Calculated properties

RPBE predicts that Cu/Cu(100), single adatom at a close-packed step with alternating Cu and Sn edge atoms (remark: the adatom is metastable, as it's lower once it enters or rearranges the surface; the added element's arrangement is assumed) has an E_step − E_terrace (adatom at the lower step edge) of -0.293 eV.

r2SCAN+rVV10 predicts that a single ruthenium adatom at a B step with a triangular microfacet on Ru(0001), with W in every third edge site (remark: the slab's magnetism may be an artefact; the added element's arrangement is assumed) has an E_step − E_terrace (adatom at the lower step edge) of -0.685 eV.

r2SCAN+rVV10 gives a lone rhodium adatom at an A step on Rh(111) whose edge has nickel in every second site (remark: the slab's magnetism may be an artefact; the added element's arrangement is assumed) an E_step − E_terrace (adatom at the lower step edge) of -1.171 eV.

r2SCAN+rVV10 predicts that Mo/Mo(110), single adatom at a close-packed step with alternating Mo and W edge atoms (remark: the slab's magnetism may be an artefact; the added element's arrangement is assumed) has an E_step − E_terrace (adatom at the lower step edge) of -0.703 eV.

RPBE predicts that Ir/Ir(111), single adatom at a B-type step with alternating Ir and In edge atoms (remark: the adatom is metastable, as it's lower once it enters or rearranges the surface; the added element's arrangement is assumed) has an E_step − E_terrace (adatom at the lower step edge) of -0.898 eV.